First-principles data

Compound & System & Theory & Remark & ΔE_des of the gaseous product [eV] \\
\hline
Ge(100)-(2×1):F with one F on each dimer atom & etch step (*Ge)GeF3 + Br(g) → *Ge• + GeBrF3(g) (Br• breaking the last Ge-Ge back bond; once the site has reacted with 2 F2), 1.28 nm² supercell & rev-vdW-DF2//r²SCAN+rVV10 & not checked against measurements; other bonds change too & 0.52 \\
bare ZrN(100) & etch step *NH2 + *NH → *N + NH3(g) (NH3 forming from NH2 and a neighbouring NH; once the site has reacted with 3 HF), 1.36 nm² cell & RPBE//r²SCAN+rVV10 & not checked against measurements; a better way to the gas may need less; its electronic state is in doubt & 0.95 \\
fluorinated monoclinic HfO₂(-111) surface at a F coverage of 18.3 nm⁻² & ligand transfer F* + TiCl4 → Cl* + TiFCl3, which hands Cl to a top Hf atom (originally bonded to 5 F and 3 O; already with 2 Cl in place of as many F; already 2.8 Å from its original site), 1.31 nm² supercell & rev-vdW-DF2//r²SCAN+rVV10 & not checked against measurements; includes a rearrangement after desorption; the starting surface has a lower form; the surface is metastable, as it has a lower form & -0.42 \\
(110) surface of tantalum carrying 0.8 Cl per nm² on the terrace & etch step *TaCl + *Cl → TaCl2(g) (the Ta is an adatom, and takes Cl from the terrace), 1.23 nm² supercell & r²SCAN+rVV10 & not checked against measurements; the open-shell product is less sure; the product is barely a minimum & 5.75 \\